DFT results

Q: What does PBE give for ordered Mg0.5Cd0.5 (No. 38) (remark: doubtful: it includes the strain energy of another functional's geometry)?
A: The alloy formation energy referenced to the P63/mmc phases of cadmium and magnesium is -85.79 meV atom⁻¹.